Calculated properties

Q: What does r²SCAN+rVV10 give for GaSiSe<sub>3</sub> [C2/m, No. 12]?
A: The electron mass (along b) is 0.67 m_e, the electron mass (at 8° from the normal to the ab plane) is 0.72 m_e and the electron mass (at 8° from a) is 2.4 m_e.

Task: estimate the r²SCAN+rVV10 result for beta-CsSb [P21/c].
Answer: electron mass (along b) 0.26 m_e, electron mass (at 2° from c) 0.95 m_e and electron mass (at 2° from the normal to the bc plane) 26 m_e

Task: estimate the r2SCAN result for Pa<sub>3</sub>LaN<sub>6</sub> [P2<sub>1</sub>/m, No. 11].
Answer: electron mass (along b) 0.68 m_e, electron mass (at 3° from a) 1.3 m_e and electron mass (at 3° from the normal to the ab plane) 5.9 m_e

Q: What does r²SCAN+rVV10 give for ZrAu<sub>2</sub>Cs<sub>2</sub>Te<sub>4</sub> [C222, No. 21]?
A: The electron mass (along a) is 0.37 m_e, the electron mass (along c) is 0.53 m_e and the electron mass (along b) is 1.8 m_e.

Task: estimate the r²SCAN+rVV10 result for SiHTe [C2/m, No. 12].
Answer: electron mass (along b) 0.27 m_e, electron mass (at 3° from c) 0.54 m_e and electron mass (at 3° from the normal to the bc plane) 1.5 m_e

Q: What does r2SCAN give for LaRhTiO6 [C2]?
A: The electron mass (at 19° from c) is 4.5 m_e, the electron mass (along b) is 14 m_e and the electron mass (at 19° from the normal to the bc plane) is 15 m_e.

Q: What does r²SCAN+U give for Cr3Am(BO3)4 [C2]?
A: The electron mass (at 6° from c) is 18 m_e.

Task: estimate the r2SCAN result for PuCaNa<sub>2</sub>F<sub>8</sub> [I-4m2, No. 119].
Answer: electron mass (in the ab plane) 31 m_e

Task: estimate the r²SCAN+U result for K2SrUCl8 [P2/m].
Answer: electron mass (along b) 29 m_e

Task: estimate the r²SCAN+rVV10 result for SnK<sub>4</sub>Te<sub>2</sub>Se<sub>2</sub> [Pnma, No. 62].
Answer: electron mass (along a) 0.51 m_e, electron mass (along c) 0.52 m_e and electron mass (along b) 0.52 m_e

When SnO2 (P42/mnm) is measured, the electron mass is 0.3 m_e (single crystal, in the basal plane). When SnO2 (rutile, P42/mnm) is measured, the electron mass is 0.234 m_e (single crystal, 7e+15 carriers per cm³, along c).
Task: estimate the r2SCAN result for SnO<sub>2</sub> [Pbcn, No. 60].
Answer: electron mass (along c) 0.21 m_e, electron mass (along b) 0.22 m_e and electron mass (along a) 0.24 m_e

Q: What does r²SCAN+rVV10 give for SbPO<sub>4</sub> [Pnma, No. 62]?
A: The electron mass (along c) is 1.2 m_e, the electron mass (along a) is 2.1 m_e and the electron mass (along b) is 2.5 m_e.